First-principles data

compound	space group	case	functional	remark	result
TiGeSiO6	P2	-3% strain applied along the [010] axis	optB88-vdW	-	theoretical band gap 4.2 eV
Ta4NiSi	P4/mcc	-	DFT (PBE)	-	largest spin moment on one atom 0.000 μB
CuAu-ordered Ga2AsSb	-	-	DFT (PBEsol)	doubtful	density 5.458 g/cm³
Cr6BPb5C	Amm2	-	DFT (PBE)	-	magnetic moment 0.0 μB/atom
NiYC2	Amm2	biaxially strained by -3% in the (001) plane	LDA (VWN)	-	density of states within about 0.2 eV of the Fermi level 0.373 states/eV per atom; mean Fermi velocity 3.249 10⁵ m/s
Ba2ZrPbO6	P4/mmm	-	DFT (PBEsol)	-	electron effective mass 0.20 m_e
Ag4Br3Cl	Pm-3m	-	HSEsol	-	theoretical band gap 1.8 eV
15R-ZnS	-	-3.6% strain applied along the [11-20] axis	PET-OMat-S (machine-learned potential)	-	energy relative to the unstrained cell 7.842 meV/atom; uniaxial stress, positive in tension -3.480 GPa
Ni2PdSn	Fm-3m	on the lattice of Ni2CuSn	DFT (PBEsol)	-	theoretical band gap 0.0 eV
CdMgO2	P4/mmm	-	RPBE	-	theoretical smallest direct gap 1.968 eV
Ti2W2STe7	Cm	-	DFT (r2SCAN)	-	density of states within about 0.4 eV of the Fermi level 0.622 states/eV per atom
Mo2VS3Se3	P3m1	-	PBE+D3(BJ)	-	formation energy -0.8 eV/atom